{"formula": "K6RhF12", "sg": "P-1", "xc": "r2SCAN", "opposite-spin valence band edge below the VBM [eV]": 0.27, "energy of the other spin channel's band edge above the conduction band minimum [eV]": 2.26}